* HfMo2O6 in P21/c: r2SCAN density 7.49 g/cm³, cohesive energy 6.49 eV/atom, states at Fermi level 0.138 per eV per atom